Simulation summary

## tetragonal LuPtBi (P42/mmc)
DFT-PBEsol results
electronic DOS in a window of about ±0.2 eV centered on the Fermi energy: 0.456 states/eV per atom

## zinc-blende NbN
DFT-r2SCAN results
electronic DOS in a window of about ±0.2 eV centered on the Fermi energy: 0.680 states/eV per atom
avg. Fermi velocity vF: 3.816 10⁵ m/s
ΔE relative to the B1 phase: 241.6 meV per atom

## orthorhombic Sr2CuO3 (Immm), uniaxial [010] strain of +1.5%
DFT-PBE results
electronic DOS in a window of about ±0.2 eV centered on the Fermi energy: 0.121 states/eV per atom
energy difference ΔE with respect to the unstrained lattice: 1.363 meV per atom

## orthorhombic PtSn4 (Ccce), uniaxial [001] strain of +3%, laterally clamped
DFT-PBEsol results
electronic DOS in a window of about ±0.2 eV centered on the Fermi energy: 0.304 states/eV per atom

## rock-salt GeC
WC results
electronic DOS in a window of about ±0.2 eV centered on the Fermi energy: 0.422 states/eV per atom
avg. Fermi velocity vF: 6.947 10⁵ m/s
ΔE (vs. Cm phase): 384.8 meV per atom

## Ru (Fm-3m)
AM05 results
electronic DOS in a window of about ±0.2 eV centered on the Fermi energy: 1.039 states/eV per atom
avg. Fermi velocity vF: 6.962 10⁵ m/s
isotropic shear modulus μ (Hill approximation): 204.1 GPa
modulus of elasticity (Hill average): 511.9 GPa
single-crystal elastic constant C11: 522.8 GPa
single-crystal elastic constant C12: 259.2 GPa
observed: Ru (P63/mmc): shear modulus = 172 GPa, Young's modulus = 430 GPa

## β′-AgCd
DFT-PBEsol results
electronic DOS in a window of about ±0.2 eV centered on the Fermi energy: 0.246 states/eV per atom
avg. Fermi velocity vF: 15.63 10⁵ m/s
isotropic shear modulus μ (Hill approximation): 19.91 GPa
modulus of elasticity (Hill average): 55.93 GPa
single-crystal elastic constant C11: 99.96 GPa
single-crystal elastic constant C12: 96.43 GPa

## tetragonal Sr2CuO4 (I4/mmm), uniaxial [001] strain of +3%
DFT-PBEsol results
remark: doubtful
electronic DOS in a window of about ±0.2 eV centered on the Fermi energy: 0.352 states/eV per atom

## hexagonal Zn3InPAs2 (P-6m2)
DFT-r2SCAN results
electronic DOS in a window of about ±0.2 eV centered on the Fermi energy: 0.385 states/eV per atom

## tetragonal GaSb (P4/mmm)
DFT-PBE results
electronic DOS in a window of about ±0.2 eV centered on the Fermi energy: 0.469 states/eV per atom
avg. Fermi velocity vF: 10.04 10⁵ m/s

## BSb, sheet
DFT-PBEsol results
remark: doubtful
electronic DOS in a window of about ±0.2 eV centered on the Fermi energy: 0.419 states/eV per atom

## cubic MgAg (Pm-3m)
DFT-PBEsol results
electronic DOS in a window of about ±0.2 eV centered on the Fermi energy: 0.266 states/eV per atom
avg. Fermi velocity vF: 13.36 10⁵ m/s

## WVN2 (Pmm2)
LDA (VWN) results
electronic DOS in a window of about ±0.2 eV centered on the Fermi energy: 0.482 states/eV per atom
avg. Fermi velocity vF: 3.956 10⁵ m/s

## CsI3 (I4/mmm)
vdW-DF results
remark: doubtful
electronic DOS in a window of about ±0.2 eV centered on the Fermi energy: 1.556 states/eV per atom

## rhombohedral ordered Ta0.2Nb0.8C (R-3m), at p = 12 GPa
DFT-PBE results
remark: doubtful
electronic DOS in a window of about ±0.2 eV centered on the Fermi energy: 0.351 states/eV per atom

## trigonal ordered Sn0.625Si0.375 (P3m1), (0001) biaxial strain, ε = -0.75%
DFT-PBEsol results
electronic DOS in a window of about ±0.2 eV centered on the Fermi energy: 0.167 states/eV per atom
energy difference ΔE with respect to the unstrained lattice: 1.001 meV per atom
mean in-plane stress σ∥ (positive = tensile): -0.765 GPa